First-principles data

r2SCAN meta-GGA gives TcMn4Os5 (P4/mmm) a bulk modulus of 247 GPa.

r2SCAN meta-GGA predicts that Zr4Mo3Mn5 (P-6m2) has a bulk modulus of 115 GPa.

r2SCAN meta-GGA gives FeNi9Al2 (P-3m1) a bulk modulus of 206 GPa.

r2SCAN meta-GGA gives Ni4SeS3 (P-6m2) a bulk modulus of 109 GPa.

r2SCAN meta-GGA predicts that Fe5B3 (I4/mcm) has a bulk modulus of 227 GPa.

r2SCAN+U gives Mo2O5 (C2/m) a bulk modulus of 20 GPa.

r2SCAN+U predicts that BiMnO3 (R3) has a bulk modulus of 113 GPa.

r2SCAN meta-GGA predicts that Mn4IrPt2Ga (I-4m2) has a bulk modulus of 157 GPa.